{"compound": "Cu2HfTeSe2", "space_group": "C2/m", "method": "DFT (r2SCAN)", "m*_DOS (electrons) [m_e]": 1.0, "N_C (300 K) [cm^-3]": 2.6e+19, "gap to the next-higher conduction band [eV]": 0.40, "hole mass [m_e]": 0.29, "density-of-states mass m_d* for holes [m_e]": 0.54, "300 K effective density of valence-band states N_V [cm^-3]": 1e+19}
{"compound": "C15 Co2Nb", "space_group": "Fd-3m, #227", "expt.": "Debye temperature = 495 K (MgCu2 type, calorimetric, extrapolated to 0 K)", "method": "DFT (r2SCAN)", "remark": "metallic, and in good metals electrons carry most of the heat", "B/G": 2.40, "longitudinal wave velocity [km s⁻¹]": 6.04, "sound velocity v_T (shear mode) [km s⁻¹]": 3.13, "average speed of sound [km s⁻¹]": 3.50, "θ_D [K]": 443, "minimum lattice contribution to the thermal conductivity [W/mK]": 1.2}
{"compound": "AlGaAuSc", "space_group": "Pmmm, #47", "method": "DFT (r2SCAN)", "⟨q_Bader⟩(Sc) [e]": 1.49, "⟨q_Bader⟩(Au) [e]": -1.67, "⟨q_Bader⟩(Ga) [e]": -0.52, "⟨q_Bader⟩(Al) [e]": 0.70}
{"compound": "IrLa4Ge3", "space_group": "Pmm2, #25", "method": "DFT (r2SCAN)", "calculated band-gap energy [eV]": 0.0}